First-principles data

HfSi2 [Cmcm, no. 63], C49, cell axes c < a < b, shear loading in the (010)[001] system with the other stress components held at zero / r2SCAN / volumetric strain at a shear strain of 19.2% 3.9 % / volumetric strain at a shear strain of 21% 4.5 %
amorphous InGaO_x (In/Ga = 1/1), Ga atom (bonded to 5 O at 1.82 to 2.17 Å), defect-free quenched configuration #5 / LAK on r²SCAN geometries (remark: such values missed their lab check; a learned potential made the glass) / nuclear quadrupole coupling constant C_Q of ⁷¹Ga -31.9 MHz
SiMe4 adsorbed on hydroxylated monoclinic HfO2(001), with 7.6 bridging OH per nm², molecular adsorbate, areal density 0.95 nm⁻² / RPBE-D3//r²SCAN+rVV10 (remark: not checked against measurements) / ΔE_ads (negative means binding) -0.57 eV
AlCl3/Rh(100) adsorption system / detailed balance with unit sticking on RPBE//rev-vdW-DF2 (remark: the same calculation in rev-vdW-DF2 missed its lab check on binding energies) / log10(k_des/s⁻¹) at 200 °C 4.4 / log10(k_des/s⁻¹) at 300 °C 6.5 / log10(k_des/s⁻¹) at 400 °C 7.9
regular Zr-O bond near the Hf0.5Zr0.5O2(100) (orthorhombic)/SiO2 (amorphous) interface, 0.6 Å into the orthorhombic Hf0.5Zr0.5O2 from interface 1, total charge 0, reaction: Zr-O + H2O → Zr-OH + H-O / r2SCAN (remark: one path at one site in one model; a route with other bond changes is lower; not checked against measurements) / E_a (forward) 0.28 eV / activation energy for the reverse reaction, E_a,r 0.65 eV
protonolysis reaction Ni(CH2CHCH2)2(g) + CH3CH2OH(g) → Ni(CH2CHCH2)(CH3CH2O)(g) + CH3CHCH2(g) / transition-state theory with Eckart tunneling on r²SCAN-D4//ωB97X-D3(BJ) (remark: the same calculation in ωB97M-V missed its lab check on rates) / log₁₀ of the rate coefficient in cm³ molecule⁻¹ s⁻¹ at 100 °C in the high-pressure limit -19.1 / log₁₀ of the rate coefficient in cm³ molecule⁻¹ s⁻¹ at 200 °C in the high-pressure limit -18.2 / log₁₀ of the rate coefficient in cm³ molecule⁻¹ s⁻¹ at 300 °C in the high-pressure limit -17.6 / log₁₀ of the rate coefficient in cm³ molecule⁻¹ s⁻¹ at 400 °C in the high-pressure limit -17.1
diamond cubic Si [Fd-3m], interstitial C next to interstitial N, net spin 1 μB at charge 0 and 0 μB at charge -1 / HSE06 (remark: such values missed their lab check) / relaxation energy in charge state 0, from the equilibrium geometry of charge state -1 0.09 eV / Huang–Rhys factor on the q = 0 potential energy surface, starting from the q = -1 structure 2.5 / effective vibrational energy ħΩ of the charge 0 state along the 0/-1 configuration coordinate 36 meV / relaxation energy in charge state -1, from the equilibrium geometry of charge state 0 0.09 eV / Huang–Rhys factor on the q = -1 potential energy surface, starting from the q = 0 structure 2.5 / effective vibrational energy ħΩ of the charge -1 state along the 0/-1 configuration coordinate 37 meV
an extra Ni atom in amorphous Ta2O5, charge +2, mean over cells / HSE06 on r²SCAN geometries (remark: not checked against measurements; a learned potential made the glass) / E_m for migration 10 Å away from the lowest-energy site 1.54 eV